RhScSi₃ (100) in Cmmm, #65, 7.8 Å thin film
functional: GGA-PBEsol
surface energy: 1.60 J m-2

Sc₂YH₃I₆ in Cm, #8
functional: r²SCAN+D3(BJ)
formation energy: -1.41 eV/atom

Ir₂Ca₃Si₄ in C2/m, #12, neutral antisite Ir on the Ca sublattice (IrCa) (15-fold site), supercell of 27 atoms
functional: HSE06 hybrid DFT
density of states N(E) averaged over approximately EF ± 0.4 eV: 0.299 states/eV per atom

In₂PdY₆ in P6̄2m, #189, neutral B interstitial defect (Bᵢ), 27-atom cell, chemical potentials of the pure elements
functional: r2SCAN meta-GGA
defect formation enthalpy ΔHf: -0.10 eV

Ni₃Pt₄Fe (100) in I4/mmm, #139, 3.8 Å thin film
functional: GGA-PBEsol
density of states N(E) averaged over approximately EF ± 0.2 eV: 1.454 states/eV per atom
highest spin moment of any atom: 3.194 Bohr magnetons

Bi₃Ca₄Ba₂F₂ in I4/mmm, #139, neutral Bi monovacancy (VBi) (8-fold site), supercell of 33 atoms
functional: r2SCAN meta-GGA
average displacement of first-nearest-neighbor atoms away from the defect site: -0.077 Å
largest atomic shift in the host crystal: 0.131 Å

TiNb2N3 in P-6m2, (11-20) surface, 4.4 Å film
functional: GGA-PBEsol
surface energy: 3.05 J m-2

InAu₄Sc₅ (110) in P4/mmm, #123, 9.5 Å thin film
functional: HISS
calculated VBM–CBM gap: 0.00 eV

Ag₅Pt₇ (100) in P2/m, #10, 5.9 Å thin film
functional: GGA-PBEsol
density of states N(E) averaged over approximately EF ± 0.2 eV: 1.116 states/eV per atom

chalcopyrite zinc silicon diphosphide in I4̄2d, #122, Sc substituting for Zn (ScZn), 1 of 8 replaced
functional: BEEF-vdW
remark: doubtful: the moment doesn't fit the electron count, so bands are partly filled on this k-mesh
total spin magnetic moment of the cell: 0.700 Bohr magnetons
highest spin moment of any atom: 0.256 Bohr magnetons

Rh₆MgSi₄ in P6̄m2, #187, neutral Rh monovacancy (VRh) (5-fold site), 33-atom cell, chemical potentials of the pure elements
functional: PET-OMat-S (machine-learned potential)
defect formation enthalpy ΔHf: 2.14 eV

Ca5Pd4Ag in P4/mmm, (101) surface, 13.7 Å film
functional: optB88-vdW
workfunction: 3.40 eV

AlTa₃C₂ MAX phase, Mg substituting for Al (MgAl), doped with 25% magnesium
functional: r2SCAN meta-GGA
a: 3.099 Å
c-axis length: 19.37 Å
average nearest-neighbor distance at the 12-coordinate dopant site: 3.082 Å
relative change in volume per atom: 1.643 %

Cu₄ScY₅ in P4/mmm, #123, neutral Cu monovacancy (VCu) (site 1 of 2), 40-atom cell, chemical potentials of the pure elements
functional: BEEF-vdW
remark: doubtful: it includes the strain energy of another functional's geometry
defect formation enthalpy ΔHf: 1.32 eV

IrRu₉ in P6̄m2, #187
functional: MACE-MPA-0 (machine-learned potential)
VRH shear modulus G: 213.3 GPa
VRH Young's modulus: 534.9 GPa
elastic stiffness c11: 688.1 GPa
elastic stiffness c12: 213.0 GPa
elastic stiffness c13: 204.1 GPa
elastic stiffness c33: 640.5 GPa

cubic perovskite NbBaO₃ in Pm3̄m, #221
functional: GGA-PBEsol
remark: doubtful: the k-mesh, or the interpolation on it, may be too coarse
density of states N(E) averaged over approximately EF ± 0.4 eV: 0.281 states/eV per atom

CuK₂Rb₃As₂ in R3̄m, #166
functional: r2SCAN meta-GGA
remark: doubtful
hole effective mass (harmonic mean over directions): 1.408 m_0

AuRh₃Y₄ in P4/mmm, #123, neutral Y monovacancy (VY) (8-fold site), 32-atom cell, chemical potentials of the pure elements
functional: r²SCAN+SOC
remark: doubtful: it includes the strain energy of another functional's geometry
defect formation enthalpy ΔHf: 3.59 eV

MoLa₂O₅ in I4/m, #87
functional: vdW-DF-cx
highest spin moment of any atom: 0.593 Bohr magnetons

Y3LuZn4P4O4 in Pm
functional: r2SCAN meta-GGA
mass per unit volume: 5.686 g/cm^3
average nearest-neighbour interatomic distance: 2.297 Å
a: 6.690 Å
b: 3.864 Å
c-axis length: 10.31 Å
β (conventional cell): 102.5 °

ScSeS in P-1
functional: GGA-PBEsol
vt (polycrystal): 2.834 km s⁻¹
Debye temperature from elastic constants: 343.2 K

SnCdCu₂Te₄ in I4̄2m, #121, Pb substituting for Cd (PbCd), 1 of 4 replaced
functional: r2SCAN meta-GGA
a: 6.305 Å
c-axis length: 12.42 Å
average nearest-neighbor distance at the 4-coordinate dopant site: 3.083 Å
relative change in volume per atom: 1.992 %

nickel sulphate in Cmcm, #63
functional: r2SCAN meta-GGA
remark: not the ground state
highest spin moment of any atom: 1.731 Bohr magnetons
experimental value: ordered moment = 2.1 μB (orthorhombic, for Ni, 4.2 K)

Cs2KRbTe6 in Cm
functional: MS2
calculated VBM–CBM gap: 0.92 eV

PtBa₆S₅ in C2/m, #12
functional: r2SCAN meta-GGA
a: 7.862 Å
b: 13.62 Å
c-axis length: 7.862 Å

Cd₂P₃I (010) in C2/c, #15, 4.6 Å thin film
functional: HSE06 hybrid DFT
surface energy: 0.66 J m-2

skutterudite rhodium triarsenide, Ru substituting for Rh (RuRh), 1 of 8 replaced
functional: HSE06 hybrid DFT
remark: doubtful: it includes the strain energy of another functional's geometry
substitution energy: 0.80 eV

CoIr₂Mo in Cmcm, #63, neutral antisite Co on the Ir sublattice (CoIr), 32-atom cell, chemical potentials of the pure elements
functional: PET-OMat-S (machine-learned potential)
defect formation enthalpy ΔHf: 0.45 eV

Zr₃Y₄O₁₂ in R3̄, #148
functional: HSE06 hybrid DFT
calculated VBM–CBM gap: 5.69 eV

CrIn₂ScS₆ in R3, #146, neutral antisite Cr on the Sc sublattice (CrSc), supercell of 40 atoms
functional: GGA-PBEsol
total spin magnetic moment of the cell: 15 Bohr magnetons
highest spin moment of any atom: 2.789 Bohr magnetons

Ba2CaAl2P4 in C2/m
functional: HSE06 hybrid DFT
formation energy: -1.11 eV/atom

TiZrAg₂Y₂S₈ in C2/m, #12
functional: HSE06 hybrid DFT
formation energy: -1.55 eV/atom